{"compound": "In3NiRh2Mg3", "space_group": "P-62m", "method": "DFT-PBEsol", "lowest optical-branch frequency at the BZ center (negative for an imaginary mode) [1/cm]": 82.48}
{"compound": "V2CdBr6", "space_group": "C2/m", "method": "SevenNet-l3i5+D3(BJ) (machine-learned potential)", "remark": "not the ground state", "lowest optical-branch frequency at the BZ center (negative for an imaginary mode) [1/cm]": 38.24}
{"compound": "In2FeS4", "space_group": "I-42m", "method": "PET-OMat-S (machine-learned potential)", "lowest optical-branch frequency at the BZ center (negative for an imaginary mode) [1/cm]": 73.15}
{"compound": "Zn5Pd6Y", "space_group": "Cmmm", "method": "DFT-PBEsol", "lowest optical-branch frequency at the BZ center (negative for an imaginary mode) [1/cm]": 83.27}